Calculated properties

Calculations on Ca$_{8}$Pd$_{2}$Au (Cm) with r²SCAN yield a plasma frequency of 2.56 eV, a rms Fermi velocity of 3.56 ×10⁵ m/s, a resistivity times mean free path of 28.3 ×10⁻¹⁶ Ω m², a lowest plasma frequency of 2.55 eV, a highest plasma frequency of 2.58 eV and a resistivity times mean free path along best axis of 27.6 ×10⁻¹⁶ Ω m².

With r²SCAN, we obtain for La$_{3}$Cr$_{2}$N$_{6}$ (I4/mmm) a plasma frequency of 2.68 eV, a rms Fermi velocity of 3.22 ×10⁵ m/s, a resistivity times mean free path of 23.0 ×10⁻¹⁶ Ω m², a lowest plasma frequency of 0.26 eV, a highest plasma frequency of 3.27 eV and a resistivity times mean free path along best axis of 15.4 ×10⁻¹⁶ Ω m².

Calculations on CoAu$_{2}$Sn$_{4}$ (C2/m) with r²SCAN yield a plasma frequency of 5.12 eV, a rms Fermi velocity of 7.23 ×10⁵ m/s, a resistivity times mean free path of 15.2 ×10⁻¹⁶ Ω m², a lowest plasma frequency of 4.11 eV, a highest plasma frequency of 6.34 eV and a resistivity times mean free path along best axis of 10.4 ×10⁻¹⁶ Ω m².

With r²SCAN, we obtain for LaSc$_{2}$Zr (Pmmm) a plasma frequency of 3.41 eV, a rms Fermi velocity of 3.41 ×10⁵ m/s, a resistivity times mean free path of 15.3 ×10⁻¹⁶ Ω m², a lowest plasma frequency of 2.61 eV, a highest plasma frequency of 4.07 eV and a resistivity times mean free path along best axis of 10.9 ×10⁻¹⁶ Ω m².